crystal	symmetry	theory	remark	result
KGaSi	P63/mmc	mBEEF	-	hole effective mass (harmonic mean over directions) 0.178 m₀
Cu₂CaCl₄	P4̄2m	DFT-LDA	doubtful	hole effective mass (harmonic mean over directions) 2.364 m₀
MgBeSe2	I-42d	DFT-LDA	-	hole effective mass (harmonic mean over directions) 0.466 m₀; Voigt–Reuss–Hill shear modulus 28.39 GPa; polycrystalline Young's modulus (Hill) 74.37 GPa; C11 98.85 GPa; C12 51.26 GPa; C13 53.83 GPa
RaSrPd₂O₆	P3m1	TM	doubtful	hole effective mass (harmonic mean over directions) 2.889 m₀
ordered Cd₀.₂₅Hg₀.₅Zn₀.₂₅S	R3m	PBEsol+D3(BJ)	-	hole effective mass (harmonic mean over directions) 0.153 m₀
LaLuY₂O₆	Pm	GAM	-	hole effective mass (harmonic mean over directions) 1.215 m₀; Voigt–Reuss–Hill shear modulus 27.96 GPa; polycrystalline Young's modulus (Hill) 77.94 GPa; Γ-point frequency of the computational cell's topmost phonon branch 561.6 cm⁻¹; LaYO₃–LuYO₃ mixing energy (P2/m endmembers as reference) 2.191 meV/atom; ν_VRH 0.394
MgAl₂GeN₄	Pm	mBEEF	-	hole effective mass (harmonic mean over directions) 1.198 m₀
NaCdP	P6₃/mmc	DFT (PBEsol)	-	hole effective mass (harmonic mean over directions) 0.073 m₀; Voigt–Reuss–Hill shear modulus 19.92 GPa; polycrystalline Young's modulus (Hill) 50.45 GPa; C11 116.2 GPa; C12 61.69 GPa
SrPb₃O₄	Pm	mBJ	-	hole effective mass (harmonic mean over directions) 1.061 m₀
Tl₂AgIrCl₆	P3̄m1	TASK	-	hole effective mass (harmonic mean over directions) 2.288 m₀
ordered Ga₀.₂₅Al₀.₆₂₅In₀.₁₂₅N	Pm	DFT (PBEsol)	-	hole effective mass (harmonic mean over directions) 0.691 m₀; Voigt–Reuss–Hill shear modulus 104.1 GPa; polycrystalline Young's modulus (Hill) 263.7 GPa; Γ-point frequency of the computational cell's topmost phonon branch 736.8 cm⁻¹; GaAl₃N₄–GaIn₃N₄ mixing energy (Pmn21 endmembers as reference) 21.23 meV/atom; ν_VRH 0.267
CsInRuH₆	P312	hybrid DFT (HSE06)	doubtful	hole effective mass (harmonic mean over directions) 3.760 m₀